Computed values

Compound & Space group & Case & Functional & Ionization potential (IP) [eV] \\
\hline
tetragonal LaOCl & P4/nmm & (100) surface, 8.3 Å film & GGA-PBE & 5.86 \\
Sb4Se3Te3 & - & sheet & PBE0@PBE & 5.53 \\